First-principles data

Calculations on monoclinic Dy1 Se6 Tl3 Tm2 (space group C2/m) with r2SCAN+rVV10 yield a VB1–VB2 splitting of 0.99 eV.
With r²SCAN, we obtain for SrSiF (space group R-3m) a VB1–VB2 splitting of 1.12 eV.
Calculations on CsNaTiS3 (space group C2/c) with r2SCAN+rVV10 yield a VB1–VB2 splitting of 0.00 eV.
Calculations on monoclinic Ba2 Ga1 Se4 (space group P2$_{1}$/c) with r2SCAN+rVV10 yield a VB1–VB2 splitting of 0.00 eV.
Calculations on tetragonal Ac2 Ba1 O5 Pt1 (space group P4/mbm) with r²SCAN yield a VB1–VB2 splitting of 0.00 eV.
Calculations on rhombohedral calcium zirconium borate (space group R$\bar{3}$) with r²SCAN yield a VB1–VB2 splitting of 0.29 eV.
Calculations on CsSbTeO6 (space group P312) with r²SCAN yield a VB1–VB2 splitting of 0.06 eV.
Calculations on monoclinic Ba1 N4 W1 Zr1 (space group P2$_{1}$/m) with r²SCAN yield a VB1–VB2 splitting of 0.35 eV.
With r2SCAN+rVV10, we obtain for Ba4TiP4 (space group P42/nmc) a VB1–VB2 splitting of 0.00 eV.
With r²SCAN, we obtain for hexagonal Cs3 F9 Ga2 (space group P6$_{3}$/mmc) a VB1–VB2 splitting of 0.00 eV.
With r2SCAN+rVV10, we obtain for NaYZnSe3 (space group P21/m) a VB1–VB2 splitting of 0.00 eV.
Calculations on trigonal Ba2 O3 Sr1 (space group P$\bar{3}$m1) with r²SCAN yield a VB1–VB2 splitting of 0.01 eV.